DFT results

r2SCAN+rVV10 run on hydroxylated α-cristobalite SiO2(101) (single silanols, 4.9 OH/nm²), reaction O-H* + SiMe(NMe2)3 → O-SiMe(NMe2)2* + HNMe2 (first ligand exchange), simulation box cross-sectional area: 1.63 nm2 finished: zero-point vibrational energy (ZPVE) correction to the barrier from the adsorbed state = 0.10 eV, zero-point energy correction to the transition-state energy relative to the separated reactants = 0.12 eV, zero-point correction to the adsorption energy of the unreacted molecule = 0.02 eV, zero-point energy correction to the reaction energy (separated reactants to separated products) = 0.01 eV